Simulation summary

The (0 1 0) surface of Ba6O5F [C2/m] (5.8 Å film) was studied in optB88-vdW, where its near-Fermi-level density of states (DOS, window half-width ≈ 0.2 eV) equals 0.165 states/eV per atom. Within vdW-DF2, an iron dopant on a chromium site in tetragonal dichromium boride (1 in 16) is found to have a near-Fermi-level density of states (DOS, window half-width ≈ 0.4 eV) of 0.906 states/eV per atom. A neutral lithium interstitial in CsRbPdS2 [Imm2] (35-atom cell, from the pure elements) was studied in r2SCAN, where its E_form equals 0.54 eV. Within PBEsol, the (0 0 1) surface of CaScCuSe3 [P21/m] (16.9 Å film) is found to have an electron affinity of 4.53 eV. Within PBEsol, the (110) surface of Ba2Au [Fd-3m] (11.6 Å film) is found to have a near-Fermi-level density of states (DOS, window half-width ≈ 0.2 eV) of 0.748 states/eV per atom. A tellurium dopant on a chlorine site (site 2 of 3) in Na4AgCl5 [C2/m] (1 in 15) was studied in optB88-vdW (remark: doubtful: it includes the strain energy of another functional's geometry), where its ΔE_sub equals 4.18 eV. Within HSE06, the (1 0 0) surface of CuAsSe [Pnma] (17.4 Å film) (remark: doubtful: it includes the strain energy of another functional's geometry) is found to have a surface energy γ of 0.27 J/m². A neutral iridium vacancy in LaIr2O6 [P-31m] (27-atom cell) was studied in r2SCAN, where its mean radial shift ⟨Δr⟩ of the defect's first neighbours (negative if inward) equals 0.207 Å and its max. displacement of host atoms equals 0.242 Å. Within LDA, the (1 0 1) surface of AgPbSeF [P4/nmm] (11.2 Å film) is found to have a calculated band gap of 0.93 eV. An arsenic dopant on an oxygen site (site 3 of 3) in WAlO4 [C2/m] (1 in 24) was studied in HSE06, where its ΔE_sub equals 9.75 eV. Within HSE06, Mg6TeSe5 [C2/m] is found to have an atomic volume of 21.4 A^3/atom. YLu3Sc4In2N10 [C2] was studied in PBEsol, where its hole effective mass (harmonic mean over directions) equals 0.436 m0 and its enthalpy of mixing ΔH_mix from the C2 end members Y2Sc2InN5 and Lu2Sc2InN5 equals -2.415 meV per atom. The (010) surface of Cs2SnZn2Te4 [C2/m] (9.0 Å film) was studied in LDA (remark: doubtful: it includes the strain energy of another functional's geometry), where its surface energy γ equals 0.32 J/m². A silver dopant on a zinc site in ZnBF5 [C2/c] (1 in 4) was studied in r²SCAN+D4, where its M_tot per cell equals 1 μ_B and its maximum spin magnetic moment on a single atom equals 0.599 μ_B. SnGeTe [P21/m] was studied in optB88-vdW, where its atomic volume equals 33.5 A^3/atom. A bromine dopant on a selenium site (next to 2 Ta and 1 Zr) in Zr2TaSe6 [P-1] (1 in 24) was studied in HSE06+D3(BJ) (remark: doubtful: it includes the strain energy of another functional's geometry), where its ΔE_sub equals -0.58 eV. Within r2SCAN, the (0 0 1) surface of SrPt2As2 [P21/c] (13.3 Å film) is found to have a near-Fermi-level density of states (DOS, window half-width ≈ 0.4 eV) of 0.423 states/eV per atom. Within DD-r²SCANH, a neutral oxygen vacancy (site 2 of 2) in K2PbCr2O8 [R-3m] (26-atom cell) (remark: doubtful) is found to have a calculated largest eigenvalue gap in the neighborhood of the Fermi level of 2.418 eV. Within PBEsol, the (110) surface of AgCuSn [F-43m] (4.3 Å film) is found to have an electron work function of 4.32 eV. A bismuth dopant on an arsenic site in CuCoAs [P4/nmm] (1 in 8) was studied in PET-OMat-S (machine-learned potential), where its ΔE_sub equals 1.46 eV. Ag5Al [P-62m] was studied in PBEsol, where its near-Fermi-level density of states (DOS, window half-width ≈ 0.2 eV) equals 0.277 states/eV per atom. The (0 1 0) surface of CuSnBiTe3 [P21/m] (4.2 Å film) was studied in LDA, where its calculated band gap equals 0.90 eV. Within PET-MAD-S 1.6+D3(BJ) (machine-learned potential), Sn2S3Se [Cm] is found to have an atomic volume of 23.7 A^3/atom. Within PBEsol, the (1 1 0) surface of TiMoN [I41md] (5.9 Å film) is found to have a near-Fermi-level density of states (DOS, window half-width ≈ 0.2 eV) of 0.950 states/eV per atom. Pt4SeS3O16 [Imm2] was studied in r²SCAN+D3(BJ), where its formation enthalpy equals -0.65 eV per atom. Within MS0, a zirconium dopant on a platinum site (site 2 of 2) in D022 VPt3 (1 in 27) (remark: doubtful: it includes the strain energy of another functional's geometry) is found to have a ΔE_sub of -1.16 eV. Within PBEsol, a neutral nickel vacancy (site 2 of 2) in SrNi2TeO6 [R3] (40-atom cell) is found to have a M_tot per cell of 0.000 μ_B and a maximum spin magnetic moment on a single atom of 1.265 μ_B. Within r²SCAN+rVV10, a manganese dopant on a cadmium site (site 2 of 6) in Cd8S7Se [Pmm2] (1 in 16) is found to have a M_tot per cell of 5 μ_B and a maximum spin magnetic moment on a single atom of 4.352 μ_B. Within r2SCAN, a neutral cobalt vacancy in Nb2Co3Cu [R-3m] (24-atom cell) is found to have a mean radial shift ⟨Δr⟩ of the defect's first neighbours (negative if inward) of -0.092 Å and a max. displacement of host atoms of 0.114 Å. InGa3Al4Sb7As [P1] was studied in PET-OMAD-S (machine-learned potential), where its shear modulus (VRH average) equals 26.99 GPa, its VRH-averaged elastic modulus E equals 68.44 GPa, its maximum phonon frequency at Γ (simulation cell) equals 328.8 cm-1, its enthalpy of mixing ΔH_mix from the C2 end members InGa3Al4As8 and InGa3Al4Sb8 equals 5.942 meV per atom, its VRH Poisson's ratio equals 0.268 and its Vickers hardness (empirical model) equals 4.075 GPa. Within GW (G₀W₀@HSE06), KAuSe [Cmcm] is found to have a calculated largest eigenvalue gap in the neighborhood of the Fermi level of 3.119 eV and a calculated E_LUMO − E_HOMO of 3.119 eV. The (1 1 0) surface of MnAuAg [I4mm] (11.7 Å film) was studied in PBEsol, where its average distance from each atom to its closest neighbor equals 2.714 Å, its separation of the film's two opposite outermost atomic planes equals 9.437 Å and its min. internuclear distance equals 2.688 Å.